Computed values

near-interface N vacancy complexed with 2 H atoms for SiO2 on the polar faces of GaN, depth 1.3 Å in the GaN, Ga-polar (0001) face against SiO2, interface 1 by DFT (r2SCAN) (remark: one site in one model; the defect moves or rebonds away from this site; its depth differs with its charge; this method missed its lab check) -> Ga–H bond length in charge state +1 1.523 angstrom, harmonic Ga-H stretch frequency at charge +1 2127 cm⁻¹, anharmonic Ga–H stretch-mode frequency at charge state +1 2075 cm⁻¹, harmonic ν(Ga-D) at q = +1 1515 cm⁻¹, anharmonic Ga-D LVM wavenumber, q = +1 1489 cm⁻¹